First-principles data

The etch step *OH + *OH → *O + H2O(g) (H2O forming from OH and a neighbouring OH; once the site has reacted with 2 HBr) on clean (001) facet of m-HfO₂ (simulation cell with a 1.06 nm² cross-section parallel to the surface) was studied in ωB97M-V//r2SCAN+rVV10 (remark: not checked against measurements; the product is barely a minimum; the surface is metastable, as it has a lower form), where its desorption energy of the gaseous product equals 0.44 eV. Within HSE06 ΔSCF on r2SCAN geometries, a Ga atom (neighbours O at 1.79, 1.81, 1.88 and 1.98 Å; nearest metal Ga at 2.90 Å; 2.81 Å from the defect) at interstitial H (charge +1; as a hydroxyl; nearest metals Zn at 2.4 Å, Zn at 2.5 Å, In at 2.6 Å, Ga at 2.6 Å and In at 2.7 Å) in In-Ga-Zn oxide (amorphous, 1:3:2 metal atomic ratio) (remark: not checked against measurements; a learned potential made the glass; without the cell's charged background, about 0.2 eV higher per unit of positive charge) is found to have a core-level Ga 2p binding-energy shift (relative to its element's mean in the defect-free film) of 0.26 eV. A free-standing (100) slab, 0.61 nm thick, of Al₃Sc (Pm3̄m, No. 221) (thickness 3 atomic layers, two Al-terminated surfaces, plus an ordered top-side F adlayer, areal density 6 at./nm²) was studied in r²SCAN (remark: not checked against measurements), where its adsorption energy per F atom (against ½ F2, negative if bound, without zero-point energy) equals -4.51 eV. an O vacancy near the interface of amorphous Al2O3 on amorphous SiO2 (4.5 Å into the amorphous SiO2 from interface 2, at a site bonded to 2 Si) was studied in HISS (remark: one site in one model; a metastable level in HSE06; the same calculation in HSE06 missed its lab check), where its transition level above valence band of amorphous Al2O3 (+1/0) equals 3.64 eV.